| Compound | System | Method | Length of the Ta-Br bond being cleaved [Å] | MBO of the breaking Ta–Br bond | Length of the H-S bond being cleaved [Å] | MBO of the breaking H–S bond | Bond-forming Ta···S distance [Å] | MBO(Ta···S) for the bond being formed |
|---|---|---|---|---|---|---|---|---|
| TaBr₅ + CH₃SH → Ta(CH₃S)Br₄ + HBr TS (protolysis, gas phase) | singlet reaction channel | ωB97X-D3(BJ) | 2.91 | 0.44 | 1.94 | 0.19 | 2.46 | 0.99 |